{"formula": "amorphous InGaZnO4 with a low mass density of 4.75 g cm⁻³", "case": "Zn atom (bonded to 4 O; 3.38 Å from the defect) at an O vacancy holding one H (charge +1; as H on metal; the missing O was bonded to 3 In; nearest metals In at 1.9 Å, In at 2.1 Å, In at 2.1 Å, Zn at 3.2 Å and Zn at 3.4 Å)", "xc": "r2SCAN", "remark": "such values missed their lab check; a learned potential made the glass", "⁶⁷Zn quadrupolar coupling constant C_Q [MHz]": 36.5, "EFG tensor asymmetry": 0.84}